{"formula": "hexagonal NbPtSi", "sg": "P63mc", "xc": "GGA-PBEsol", "theoretical band gap [eV]": 0.00}
{"formula": "VPd3", "sg": "Pm-3m", "xc": "r2SCAN+SOC", "remark": "not the ground state", "density of states within about 0.2 eV of the Fermi level [states/eV per atom]": 1.212, "largest spin moment on one atom [μB]": 1.648, "largest orbital moment on one atom, in size [μB]": 0.023}
{"formula": "orthorhombic CsIn2", "sg": "Imma", "xc": "r²SCAN", "volume [Å³ per atom]": 36.6}
{"formula": "tetragonal MgLaSn", "sg": "I4/mmm", "xc": "GGA-PBEsol", "remark": "doubtful: the average over energy may be far from the value at the Fermi level itself, and can even change the other way", "density of states within about 0.2 eV of the Fermi level [states/eV per atom]": 0.536}